w-InN, Ar interstitial defect; r²SCAN; Ar–In nearest-neighbour bond length for charge 0: 2.52 Å